DFT results

r2SCAN+rVV10 predicts that a cubic ScAs (100)/tetragonal BaO2 (001) stack, lattice match 2 has a shortest distance across of 1.80 Å and an interface dipole of -0.184 eV.

r2SCAN+rVV10 gives a cubic Pt (111)/hexagonal Si3N4 (0001) stack a shortest distance across of 2.07 Å and an interface dipole of 0.0636 eV.